Simulation summary

Q: What does r²SCAN give for ScMgAg3 (space group Cmcm)?
A: The heat of formation is -0.22 eV atom⁻¹.